## gas-phase oxidative addition NbHCp2 + Si2H6 → NbH(SiH3)2Cp2
ωB97X-D3(BJ) results
Hirshfeld charge q_Nb in reactant 1: 0.39 e
Si–Si distance of the second reactant's reacting bond: 2.33 Å
bond order (Mayer) of the second reactant's Si-Si bond involved in the reaction: 0.95
Hirshfeld charge of the reacting Si atom in the second reactant: 0.2 e